As3Cs3Sc2 (P21/m) / r²SCAN+rVV10 / average Bader volume per Cs atom 40.4 Å3 / average Bader volume per Sc atom 13.0 Å3 / average Bader volume per As atom 46.7 Å3
Cu2RuSc8 (C2/m) / DFT-r2SCAN / average Bader volume per Sc atom 14.1 Å3 / average Bader volume per Ru atom 42.4 Å3 / average Bader volume per Cu atom 33.8 Å3
AlGa7 (Fm-3m) / DFT-r2SCAN / average Bader volume per Ga atom 17.9 Å3 / average Bader volume per Al atom 14.6 Å3
C14H17N3O3 (P-1) / r²SCAN+rVV10 / average Bader volume per C atom 8.8 Å3 / average Bader volume per H atom 5.8 Å3 / average Bader volume per O atom 15.8 Å3 / average Bader volume per N atom 9.9 Å3
CNiTi2 (Cmcm) / DFT-r2SCAN / average Bader volume per Ti atom 9.2 Å3 / average Bader volume per Ni atom 16.6 Å3 / average Bader volume per C atom 13.4 Å3
Ag2Zn (P-62m) / DFT-r2SCAN / average Bader volume per Ag atom 17.5 Å3 / average Bader volume per Zn atom 13.4 Å3
AgGa5Zn8 (I-4) / DFT-r2SCAN / average Bader volume per Ag atom 19.8 Å3 / average Bader volume per Zn atom 15.5 Å3 / average Bader volume per Ga atom 18.6 Å3
MgZnZr6 (P4/mmm) / DFT-r2SCAN / average Bader volume per Mg atom 6.6 Å3 / average Bader volume per Zr atom 23.7 Å3 / average Bader volume per Zn atom 23.0 Å3
AsCrO4 (Imma) / r²SCAN+U / average Bader volume per Cr atom 7.8 Å3 / average Bader volume per As atom 7.6 Å3 / average Bader volume per O atom 14.4 Å3
Ca2LaPd9 (R-3m) / DFT-r2SCAN / average Bader volume per Ca atom 13.4 Å3 / average Bader volume per La atom 21.2 Å3 / average Bader volume per Pd atom 19.4 Å3
Nb3O24P6Sb (R3) / DFT-r2SCAN / average Bader volume per Nb atom 8.9 Å3 / average Bader volume per Sb atom 15.7 Å3 / average Bader volume per P atom 2.8 Å3 / average Bader volume per O atom 16.6 Å3
YCoRuB2 (I-4m2) / DFT-r2SCAN / average Bader volume per Y atom 14.6 Å3 / average Bader volume per Co atom 12.1 Å3 / average Bader volume per Ru atom 16.5 Å3 / average Bader volume per B atom 11.3 Å3
Li2Na2NpO4 (C2/m) / r²SCAN+U / average Bader volume per Na atom 9.3 Å3 / average Bader volume per Li atom 3.2 Å3 / average Bader volume per Np atom 16.5 Å3 / average Bader volume per O atom 19.3 Å3
CoF2 (Fm-3m) / r²SCAN+U / average Bader volume per Co atom 9.1 Å3 / average Bader volume per F atom 10.9 Å3
Ga6SnSr12 (Im-3) / DFT-r2SCAN / average Bader volume per Sr atom 26.4 Å3 / average Bader volume per Ga atom 44.6 Å3 / average Bader volume per Sn atom 77.5 Å3
AgMoO8S2 (C2/m) / r²SCAN+U / average Bader volume per Ag atom 20.0 Å3 / average Bader volume per Mo atom 12.6 Å3 / average Bader volume per S atom 3.6 Å3 / average Bader volume per O atom 14.8 Å3
Br7CrTl4 (C2/m) / r²SCAN+U+rVV10 / average Bader volume per Tl atom 30.5 Å3 / average Bader volume per Cr atom 10.5 Å3 / average Bader volume per Br atom 35.1 Å3
AgS3YYb (C2/m) / DFT-r2SCAN / average Bader volume per Ag atom 19.4 Å3 / average Bader volume per Yb atom 16.6 Å3 / average Bader volume per Y atom 14.3 Å3 / average Bader volume per S atom 26.4 Å3
B3H12KSr (Pna21) / DFT-r2SCAN / average Bader volume per K atom 22.7 Å3 / average Bader volume per Sr atom 18.1 Å3 / average Bader volume per B atom 3.8 Å3 / average Bader volume per H atom 10.9 Å3
ZrTiAl (Cmcm) / DFT-r2SCAN / average Bader volume per Zr atom 18.5 Å3 / average Bader volume per Ti atom 15.1 Å3 / average Bader volume per Al atom 22.3 Å3
AgBa12Rh5 (C2/m) / r²SCAN+rVV10 / average Bader volume per Ba atom 43.0 Å3 / average Bader volume per Rh atom 40.7 Å3 / average Bader volume per Ag atom 47.3 Å3
Au3Cu2Pt (C2/m) / DFT-r2SCAN / average Bader volume per Pt atom 17.5 Å3 / average Bader volume per Cu atom 10.9 Å3 / average Bader volume per Au atom 17.4 Å3
Ir5ScY4 (P4/mmm) / DFT-r2SCAN / average Bader volume per Y atom 13.5 Å3 / average Bader volume per Sc atom 9.8 Å3 / average Bader volume per Ir atom 25.7 Å3
CaO6W2 (P1) / r²SCAN+U / average Bader volume per Ca atom 11.5 Å3 / average Bader volume per W atom 9.6 Å3 / average Bader volume per O atom 13.6 Å3